First-principles data

## H6K5Na (space group No. 12)
DFT-r2SCAN results
energy above hull (E_hull): 19 meV atom⁻¹
E_coh: 1.88 eV/atom
ρ: 1.47 g/cm^3

## Bi2La3Y (space group No. 115)
r²SCAN+rVV10 results
mean Bader basin volume V_Bader of La: 28.8 Å³
mean Bader basin volume V_Bader of Y: 25.7 Å³
mean Bader basin volume V_Bader of Bi: 44.6 Å³